Calculated properties

* reaction SiH3CH3* → CH3* + SiH3* on Ni-terminated δ-Ni2Si(100) (axes b < a < c) precovered with 5.7 Cl per nm², in-plane cell area 1.05 nm²: rev-vdW-DF2 (remark: this method missed its lab check on clean surfaces' barriers; the layer rearranges into a higher form than its reference, and a lower one may exist; the barrier may be too low, as DFT didn't follow the whole path; the clean surface's value is doubtful) energy of the transition state less that on the clean surface, both relative to the gas 0.74 eV
* tantalum heminitride (P3̄m1), self-supporting film (orientation (0001), thickness 1.96 nm), 12-atomic-layer slab, Ta-terminated on both sides, unrelaxed spacing of 1.26 Å to the subsurface N layer: RPBE on rescaled r2SCAN geometries density of states at the Fermi level 0.474 states/(eV atom)
* surface reaction cyclo[C(CH₂CH₃)CH₂CH₂CH₂CH₂](ads) → cyclo[C(CH₂CH₃)CH₂CH₂CH₂CH](ads) + H(ads) on CoSi₂(110) with mixed Co/Si termination: optB88-vdW//rev-vdW-DF2 (remark: the same calculation in rev-vdW-DF2 missed its lab check) activation barrier from the adsorbed reactant 0.71 eV
* S on Si's site with added H near the interface of pseudomorphic Si0.75Ge0.25 on Si(001), 3.3 Å into the Si0.75Ge0.25 from interface 1: TASK (remark: one site in one model; the same calculation in HSE06 missed its lab check) transition level above valence band of Si0.75Ge0.25 (+1/0) 0.75 eV
* zinc-blende ZnS (F4̄3m), defect pair of a S-site vacancy and Na on the Zn site, lowest-energy configuration for each charge state: HSE (remark: not checked against measurements) change in formation energy at a hydrostatic volume change of -1.5% (charge +1, Fermi level at the valence band top) 134 meV, change in formation energy at a hydrostatic volume change of +1.5% (charge +1, Fermi level at the valence band top) -145 meV, change in formation energy at -2% biaxial strain in the (001) plane in the most favourable orientation (charge +1, Fermi level at the valence band top) 170 meV, change in formation energy at +2% biaxial strain in the (001) plane in the most favourable orientation (charge +1, Fermi level at the valence band top) -94 meV, change in formation energy at -1% strain under uniaxial stress along [110] in the most favourable orientation (charge +1, Fermi level at the valence band top) 68 meV, change in formation energy at +1% strain under uniaxial stress along [110] in the most favourable orientation (charge +1, Fermi level at the valence band top) -28 meV
* cassiterite (tin(IV) oxide), Re on the Sn site, charge +2, spin 1/2, about D2h symmetry, nucleus: O with 1 Re at 1.90 Å and 2 Sn at 2.21 Å, 1.9 Å from the atom with the most spin, mean of 2 alike: r2SCAN on HSE06 geometries quadrupole coupling eQVzz/h of ¹⁷O 2.87 MHz, net spin on the atom (in its Voronoi cell) -0.013 electrons
* 4H-carborundum (P6₃mc), defect pair of Be on the Si site and Al on the Si site, 4H polytype, charge -1, spin 1, on the hexagonal site of Si and the hexagonal site of Si, about C1 symmetry, nucleus: C with 3 Si at 1.86 to 1.87 Å, with the most spin: HSE (remark: the ground state is unsure) principal ¹³C hyperfine value (smallest in size) 6.26 MHz, principal ¹³C hyperfine value (middle in size) 7.38 MHz, principal ¹³C hyperfine value (largest in size) 78.5 MHz, core-polarization part of the isotropic ¹³C hyperfine coupling -27.7 MHz
* single Bi adatom at a type-A step edge (square microfacet) of Re(0001): transition-state theory on r2SCAN+rVV10 (remark: this method missed its lab check on barriers) rate per path of hopping along the step's foot (25 °C) 0.25 s⁻¹, rate per path of hopping along the step's foot (100 °C) 100 s⁻¹, rate per path of hopping along the step's foot (250 °C) 97000 s⁻¹, rate per path of hopping along the step's foot (400 °C) 4.3e+06 s⁻¹
* β-gallium sesquioxide (C2/m), defect pair of Zr on the Ga site and Zn on the Ga site, charge +1, spin 1/2, on the Ga site with 4 O at a mean 1.84 Å and the Ga site with 6 O at a mean 2.00 Å, about C1 symmetry, nucleus: Ga with 6 O at 1.92 to 2.06 Å, 2.02 Å from the atom with the most spin: PBEsol on HSE06 geometries (remark: the isotropic part lacks core polarization) isotropic ⁶⁹Ga hyperfine coupling a -42.7 MHz, axial ⁶⁹Ga hyperfine coupling b (A∥ = a + 2b) -0.18 MHz
* fluorinated anatase TiO2(101), with 5.2 terminal F and 5.2 bridging F per nm², surface O atom (bonded to 2 Ti; 3.5 Å below the adsorbate-free surface's top heavy atom) beside intact adsorbed acetylacetone (enol), coverage 0.86 per nm²: r2SCAN+rVV10 (remark: a bond of the surface opens) shortest bond length O-Ti 1.81 Å, longest bond length O-Ti 1.85 Å
* surface reaction cyclo[CCHCHCHCH](ads) → cyclo[CCCHCHCH](ads) + H(ads) on Ti₅Si₃(0001) with mixed Si/Ti termination: RPBE//rev-vdW-DF2 (remark: not checked against measurements; the program warned about an electronic state) reaction energy (each species adsorbed separately) -1.49 eV
* amorphous SiO₂ with a surface concentration of 1.4 free –OH sites/nm², etch step (*O)3SiF + HF(g) → (*O)2SiF2 + *OH (HF breaking the Si-O back bond, with a neighbouring group of the surface as the proton's relay), site: Si, initial bonds: F 1.58 Å, O 1.63 Å, O 1.63 Å, O 1.65 Å, bond broken: 1.63 Å, cell area: 1.45 nm²: HSE06-D3(BJ)//r2SCAN+rVV10 (remark: not checked against measurements; one patch of a glass that a learned potential made; one site of one small amorphous model; the surface is metastable, as it has a lower form) adsorption energy before reaction (negative if bound) -0.57 eV, reaction energy (from the separated reactants to the product, at the best site found) -2.04 eV